Calculated properties

[HSE06 on r2SCAN+rVV10 geometries] unsupported (010) nanosheet comprising 8 cationic layers of orthorhombic Pbcn-Hf₀.₅Zr₀.₅O₂, bare slab with cations ordered in alternating Hf and Zr planes, Miller indices for a 4.9 × 5.7 × 5.2 Å cell (remark: not checked against measurements; the k-mesh can miss a band edge): electron affinity from the bulk band edge for the surface with the higher vacuum level = 2.51 eV, bulk-based EA of the surface with the lower E_vac = 2.05 eV